(2×1)-reconstructed Si(100) surface with each dimer atom capped by a single Cl, etch step (*Si)2(*SiCl)SiCl + Br2(g) → (*Si)2SiBrCl + *SiBrCl (Br2 breaking the Si-Si dimer bond), simulation box with 1.18 nm² in-plane area; RPBE//r2SCAN+rVV10 (remark: r2SCAN+rVV10 missed its lab check on barriers; a lower path may exist); activation barrier (from the adsorbed state) 1.23 eV; transition-state energy (relative to the separated reactants) 1.35 eV; overall barrier (largest rise from any state to a later one) 1.55 eV
amorphous SiO2 with 4.1 Si-CH3 per nm², etch step (*O)3Si(CH3) + HF(g) + NH3(g) → (*O)2SiF(CH3) + *OH + NH3(g) (HF breaking the Si-O back bond, with NH3 as the proton's relay), at the Si that starts bonded to O at 1.61, O at 1.64, O at 1.66 and C at 1.84 Å, whose 1.66 Å bond breaks, 1.45 nm² cell; RPBE//r2SCAN+rVV10 (remark: r2SCAN+rVV10 missed its lab check on barriers; may include the release of crowding strain; one patch of a glass that a learned potential made; one site of one small amorphous model); activation barrier (from the adsorbed state) 0.58 eV; transition-state energy (relative to the separated reactants) 0.07 eV; reverse barrier (from the adsorbed products) 1.98 eV
Cl-terminated Si(001)-(2×1), reaction GeH4(g) + Cl* → GeH3* + HCl(g) (exchange with a surface group; the two bonds swap partners) at a surface Ge atom next to Ge, slab model with a 2.36 nm² lateral cell; r2SCAN+rVV10 (remark: not checked against measurements); activation barrier (from the adsorbed state) 1.50 eV; transition-state energy (relative to the separated reactants) 1.36 eV; reverse barrier (from the adsorbed products) 1.17 eV